amorphous indium zinc oxide with an atomic In:Zn ratio of 1:3, O atom (neighbours In at 2.08 Å (which has 5 O), Zn at 2.12 Å (5 O), Zn at 2.15 Å (4 O), In at 2.21 Å (5 O); 2.87 Å from the defect) at an O vacancy (charge +2; the missing O was bonded to 2 In and 2 Zn; nearest metals In at 1.6 Å, Zn at 2.8 Å, In at 2.8 Å, Zn at 3.2 Å and Zn at 3.2 Å); HSE06 ΔSCF on r2SCAN geometries (remark: not checked against measurements; a learned potential made the glass; includes a lasting rearrangement of the glass; without the cell's charged background, about 0.2 eV higher per unit of positive charge); O 1s BE shift vs. mean O BE of the defect-free film: 0.30 eV
amorphous indium gallium oxide with an atomic In:Ga ratio of 1:2, O atom (neighbours Ga at 1.82 Å (which has 4 O), Ga at 1.87 Å (5 O), Ga at 2.10 Å (5 O); 2.42 Å from the defect) at an O vacancy holding one H (charge -1; as H on metal; the missing O was bonded to 4 Ga; nearest metals Ga at 1.7 Å, Ga at 2.0 Å, Ga at 2.2 Å, Ga at 2.2 Å and Ga at 3.3 Å); LAK ΔSCF on r2SCAN geometries (remark: not checked against measurements; a learned potential made the glass; it may ionize in a larger cell; metals trap two of the electrons, and in HSE06 such forms are almost never as stable as charge +1; without the cell's charged background, about 0.2 eV higher per unit of positive charge); O 1s BE shift vs. mean O BE of the defect-free film: 0.06 eV
amorphous indium zinc oxide with an atomic In:Zn ratio of 1:1, O atom (neighbours Zn at 1.93 Å (which has 4 O), Zn at 1.96 Å (4 O), Zn at 2.01 Å (4 O), In at 2.22 Å (6 O)), non-defective cell, melt-quench realization 3; HSE06 ΔSCF on r2SCAN geometries (remark: not checked against measurements; a learned potential made the glass); O 1s BE shift vs. mean O BE of the defect-free film: -0.18 eV
OH- and H-passivated Si(100)-2×1 (one of each per dimer, OH lining one side of the row and H the other), O atom (in C2H4O; bonded to C, and to Si of the surface) of reacted MeCHO (inserted into a surface Si-Si bond), at a coverage of 0.85/nm²; PBEsol ΔSCF on r2SCAN+rVV10 geometries (remark: not checked against measurements; other products may be lower); core-level O 1s binding-energy shift (relative to O bonded to C in gaseous MeCHO): -2.38 eV
OH-terminated amorphous Al₂O₃ (7.2 OH nm⁻²), O atom (in CHO2; bonded to C, and to Al of the surface) of reacted HCOOH (split into CHO2 (on Al) and H (on O)), at a coverage of 0.90/nm²; r2SCAN ΔSCF on r2SCAN+rVV10 geometries (remark: not checked against measurements; one small patch, and a learned potential made the glass; the surface is metastable, as it has a lower form; other products may be lower); O 1s core-electron binding energy shift (ΔCEBE) relative to O bound to C in an isolated HCOOH molecule: -1.11 eV; initial-state part of BE(O 1s) − BE(1s of C-bonded O in HCOOH gas): 0.21 eV; final-state term of ΔBE(O 1s) vs. gas-phase HCOOH (reference O bonded to C): -1.32 eV
a-InGaZnO₄ (low density, 5.24 g/cc), O atom (of a hydroxyl; neighbours Ga at 2.02 Å (which has 5 O), In at 2.18 Å (5 O); H at 1.002 Å; 1.0 Å from the defect) at interstitial H (charge -1; as a hydroxyl; nearest metals Ga at 2.5 Å, In at 2.6 Å, In at 2.9 Å, Ga at 2.9 Å and In at 3.0 Å); HSE06 ΔSCF on r2SCAN geometries (remark: a learned potential made the glass; metals trap two of the electrons, and in HSE06 such forms are almost never as stable as charge +1; includes a lasting rearrangement of the glass; without the cell's charged background, about 0.2 eV higher per unit of positive charge); O 1s BE shift vs. mean O BE of the defect-free film: 0.69 eV
Mo(110), with half a layer of O in threefold hollows (2×1), O atom (bonded to Mo, and to 3 Mo of the surface) of intact adsorbed MoO2Cl2, coverage 0.89 per nm²; r2SCAN ΔSCF on r2SCAN+rVV10 geometries (remark: not checked against measurements; partly dissociated, with a bond stretched by over 18%); O 1s XPS chemical shift referenced to O bonded to Mo in the free MoO₂Cl₂ molecule after addition of the adsorbate-free surface's work function: -2.59 eV; initial-state O 1s chemical shift referenced to Mo-bonded O in the free MoO₂Cl₂ molecule, after adding the surface's pre-adsorption work function: 0.21 eV; final-state relaxation contribution to the O 1s chemical shift from oxygen bonded to molybdenum in the free MoO₂Cl₂ molecule, vacuum-referenced by adding the adsorbate-free surface's work function: -2.80 eV
amorphous multicomponent oxide with In, Ga and Zn cations in a mole ratio of 2:2:1, O atom (neighbours Ga at 1.86 Å (which has 4 O), In at 2.10 Å (5 O), In at 2.13 Å (6 O)), non-defective cell, melt-quench realization 5; HSE06 ΔSCF on r2SCAN geometries (remark: not checked against measurements; a learned potential made the glass); O 1s BE shift vs. mean O BE of the defect-free film: -0.12 eV
amorphous HfO2 on amorphous SiO2, O atom (bonded to 4 Hf at 2.07 to 2.31 Å; 5.6 Å into the amorphous HfO2 from the interface) in a stack; r2SCAN ΔSCF on HSE06 geometries (remark: atoms' shifts narrowly missed their lab check; one small model of the interface); O 1s XPS peak shift towards higher binding energy from the average position inside the amorphous HfO₂: -0.09 eV
amorphous multicomponent oxide with In, Ga and Zn cations in a mole ratio of 4:1:1, O atom (neighbours Ga at 1.82 Å (which has 4 O), In at 2.11 Å (6 O), In at 2.34 Å (6 O)), non-defective cell, melt-quench realization 3; r2SCAN ΔSCF (remark: not checked against measurements; a learned potential made the glass); O 1s BE shift vs. mean O BE of the defect-free film: -0.18 eV
amorphous HfO2 with 6.7 OH per nm², O atom (bonded to C) of intact adsorbed CO, coverage 0.84 per nm²; PBEsol ΔSCF on r2SCAN+rVV10 geometries (remark: not checked against measurements; one small patch, and a learned potential made the glass; less sure, as electrons probably drifted into a level that the hole pulls down); O 1s core-electron binding energy shift (ΔCEBE) relative to O bound to C in an isolated CO molecule: -2.93 eV
Ru(0001), with a quarter layer of O in hcp hollows (2×2), O atom (in ClMoO2; bonded to Mo, and to Ru of the surface; one of 2 alike) of reacted MoO2Cl2 (split into ClMoO2 (on O and Ru) and Cl (on Ru)), coverage 0.99 per nm²; RPBE ΔSCF on r2SCAN+rVV10 geometries (remark: not checked against measurements; other products may be lower); O 1s XPS chemical shift referenced to O bonded to Mo in the free MoO₂Cl₂ molecule after addition of the adsorbate-free surface's work function: -3.25 eV